First-principles data

When Alᵢ in orthorhombic Mn-Ni compound MnNi₅ (space group Cmmm) is calculated with r2SCAN, the net spin moment change of the simulation cell after inserting one aluminum atom is 0.10 μB. We ran r2SCAN on interstitial Al in Co5Ga (space group C2/m) and found that its net spin moment change of the simulation cell after inserting one aluminum atom is -0.65 μB.